* In-Ga-Zn oxide (amorphous, 2:1:1 metal atomic ratio), O atom (bonded to 3 In and 1 Ga; 2.54 Å from the defect) at an O vacancy with one H 2.6 Å away (charge -1; as H on metal; the missing O was bonded to 3 In; the metals nearest to the vacant site are In at 1.7 Å, In at 1.8 Å, In at 2.3 Å, In at 3.1 Å and Ga at 3.4 Å): LAK on r2SCAN geometries (remark: such values missed their lab check; a learned potential made the glass; it may ionize in a larger cell; metals trap two of the electrons, and in HSE06 such forms are almost never as stable as charge +1) ¹⁷O quadrupole coupling C_Q (eQV_zz/h) 1.78 MHz
* In-Ga-Zn oxide (amorphous, 1:1:4 metal atomic ratio), O atom (bonded to 1 Ga and 2 Zn; 3.30 Å from the defect) at interstitial H (charge -1; as a hydroxyl; nearest metals Zn at 2.3 Å, Zn at 2.7 Å, Zn at 2.7 Å, Ga at 2.8 Å and In at 2.8 Å): HSE06 on r2SCAN geometries (remark: such values missed their lab check; a learned potential made the glass; metals trap two of the electrons, and in HSE06 such forms are almost never as stable as charge +1; includes a lasting rearrangement of the glass) ¹⁷O quadrupole coupling C_Q (eQV_zz/h) 4.68 MHz
* amorphous ternary oxide containing indium and zinc in a mole ratio of 1 to 5, O atom (bonded to 1 In and 3 Zn; 1.93 Å from the defect) at interstitial H (charge -1; as a hydroxyl; nearest metals Zn at 2.2 Å, Zn at 2.3 Å, Zn at 2.4 Å, Zn at 2.4 Å and Zn at 2.5 Å): LAK on r2SCAN geometries (remark: such values missed their lab check; a learned potential made the glass; metals trap two of the electrons, and in HSE06 such forms are almost never as stable as charge +1; includes a lasting rearrangement of the glass) ¹⁷O quadrupole coupling C_Q (eQV_zz/h) 1.33 MHz
* amorphous Ga-Zn oxide (Ga:Zn = 2:1), O atom (bonded to 2 Ga and 1 Zn; 2.82 Å from the defect) at an O vacancy holding one H (charge +1; as H on metal; the missing O was bonded to 2 Ga and 1 Zn; nearest metals Zn at 1.9 Å, Ga at 2.0 Å, Ga at 2.5 Å, Ga at 3.1 Å and Ga at 3.2 Å): HSE06 on r2SCAN geometries (remark: such values missed their lab check; a learned potential made the glass) ¹⁷O quadrupole coupling C_Q (eQV_zz/h) 5.80 MHz
* amorphous ternary oxide containing indium and gallium in a mole ratio of 1 to 5, O atom (bonded to 1 In and 2 Ga; 3.96 Å from the defect) at an O vacancy holding two H (charge +2; as one H on metal and a hydroxyl; the missing O was bonded to 1 In and 2 Ga; nearest metals Ga at 1.8 Å, Ga at 1.9 Å, In at 2.3 Å, Ga at 3.1 Å and Ga at 3.3 Å): HSE06 on r2SCAN geometries (remark: such values missed their lab check; a learned potential made the glass) ¹⁷O quadrupole coupling C_Q (eQV_zz/h) 4.59 MHz
* amorphous ternary oxide containing indium and zinc in a mole ratio of 2 to 1, O atom (bonded to 4 In; 3.36 Å from the defect) at an O vacancy (charge +2; the missing O was bonded to 3 In; nearest metals In at 2.3 Å, In at 2.7 Å, In at 2.8 Å, Zn at 2.9 Å and Zn at 3.0 Å): LAK on r2SCAN geometries (remark: such values missed their lab check; a learned potential made the glass; includes a lasting rearrangement of the glass) ¹⁷O quadrupole coupling C_Q (eQV_zz/h) 2.49 MHz
* amorphous InGaZnO4, O atom (bonded to 1 In and 2 Ga; 2.75 Å from the defect) at an O vacancy with one H 2.2 Å away (charge -1; as H on metal; the missing O was bonded to 1 In, 1 Ga and 1 Zn; the metals nearest to the vacant site are In at 1.6 Å, Ga at 1.7 Å, Zn at 2.5 Å, Zn at 2.7 Å and Ga at 3.7 Å): LAK on r2SCAN geometries (remark: such values missed their lab check; a learned potential made the glass; metals trap two of the electrons, and in HSE06 such forms are almost never as stable as charge +1) ¹⁷O quadrupole coupling C_Q (eQV_zz/h) 4.52 MHz
* In-Ga-Zn oxide (amorphous, 3:2:1 metal atomic ratio), O atom (bonded to 3 In and 1 Zn; 2.83 Å from the defect) at interstitial H (charge -1; as a hydroxyl; nearest metals Ga at 2.3 Å, In at 2.5 Å, Ga at 2.5 Å, In at 2.6 Å and In at 2.9 Å): DFT (r2SCAN) (remark: such values missed their lab check; a learned potential made the glass; metals trap two of the electrons, and in HSE06 such forms are almost never as stable as charge +1; includes a lasting rearrangement of the glass; the sign means little, as η is near 1) ¹⁷O quadrupole coupling C_Q (eQV_zz/h) -1.44 MHz, quadrupolar asymmetry 0.95
* In-Ga-Zn oxide (amorphous, 2:3:1 metal atomic ratio), O atom (bonded to 1 In, 2 Ga and 1 Zn; 3.35 Å from the defect) at interstitial H (charge -1; as H on metal; nearest metals In at 1.9 Å, In at 2.0 Å, Ga at 3.0 Å, Ga at 3.2 Å and In at 3.4 Å): LAK on r2SCAN geometries (remark: such values missed their lab check; a learned potential made the glass; the structure isn't a minimum in HSE06; usually not the lowest form at this charge) ¹⁷O quadrupole coupling C_Q (eQV_zz/h) 4.75 MHz
* amorphous ternary oxide containing indium and zinc in a mole ratio of 5 to 1, O atom (bonded to 3 In; 1.62 Å from the defect) at interstitial H (charge -1; as a hydroxyl; nearest metals Zn at 2.5 Å, In at 2.7 Å, In at 2.9 Å, In at 2.9 Å and In at 3.1 Å): DFT (r2SCAN) (remark: such values missed their lab check; a learned potential made the glass; it may ionize in a larger cell; metals trap two of the electrons, and in HSE06 such forms are almost never as stable as charge +1; includes a lasting rearrangement of the glass) ¹⁷O quadrupole coupling C_Q (eQV_zz/h) 2.14 MHz, quadrupolar asymmetry 0.45
* amorphous In-Ga-Zn oxide (In:Ga:Zn = 5:1:6), O atom (bonded to 1 In, 1 Ga and 1 Zn; 3.88 Å from the defect) at an O vacancy holding one H (charge +1; as H on metal; the missing O was bonded to 2 In and 2 Zn; nearest metals Zn at 1.7 Å, In at 2.0 Å, In at 2.6 Å, Zn at 2.8 Å and Zn at 3.0 Å): HSE06 on r2SCAN geometries (remark: such values missed their lab check; a learned potential made the glass) ¹⁷O quadrupole coupling C_Q (eQV_zz/h) 5.24 MHz
* In-Ga-Zn oxide (amorphous, 5:1:3 metal atomic ratio), O atom (of a hydroxyl; neighbours In at 2.24 Å (which has 5 O), In at 2.25 Å (6 O), In at 2.26 Å (5 O); H at 1.023 Å; 1.02 Å from the defect) at an O vacancy holding two H (charge +2; as one H on metal and a hydroxyl; the missing O was bonded to 2 In and 2 Zn; nearest metals In at 1.9 Å, Zn at 2.1 Å, Zn at 2.2 Å, In at 2.6 Å and Zn at 3.7 Å): HSE06 on r2SCAN geometries (remark: such values missed their lab check; a learned potential made the glass) ¹⁷O quadrupole coupling C_Q (eQV_zz/h) -3.10 MHz, quadrupolar asymmetry 0.81